We ran DFT (PBEsol) on a (100) slab of ordered Mg0.5Zn0.5O (Pmn2_1, No. 31) (slab thickness = 8.2 Å) and found that its specific surface energy is 1.25 J/m2.
We ran PBE+D4 on a (111) slab of Au (slab thickness = 7.1 Å) (remark: doubtful: it includes the strain energy of another functional's geometry) and found that its specific surface energy is 1.29 J/m2. Measurements on Au (Fm-3m) find a mean surface energy of 1.41 J/m² (at melting point, in vacuum, zero creep).
We ran BLYP on the (100) surface of α-As2Te3 (C2/m) (13.9 Å film) (remark: doubtful: it includes the strain energy of another functional's geometry) and found that its specific surface energy is -0.02 J/m2.
When a (100) slab of NbScB2 (Pmn2_1, No. 31) (slab thickness = 4.7 Å) is calculated with PET-MAD-S 1.6 (machine-learned potential), the specific surface energy is 2.85 J/m2.
We ran AM05 on a (11-20) slab of MgSrSeTe (R3m, No. 160) (slab thickness = 8.7 Å) and found that its specific surface energy is 0.51 J/m2.
We ran r2SCAN meta-GGA on a (100) slab of VNa3O4 (I-42m, No. 121) (slab thickness = 7.5 Å) and found that its specific surface energy is 0.90 J/m2.
When a (001) slab of LiSbS2 (C2/c, No. 15) (slab thickness = 5.5 Å) is calculated with PBE+D3(BJ) (remark: doubtful: it includes the strain energy of another functional's geometry), the specific surface energy is 0.51 J/m2.
When the (010) surface of Zn3S2Se (Imm2) (11.6 Å film) is calculated with r2SCAN meta-GGA, the specific surface energy is 0.54 J/m2.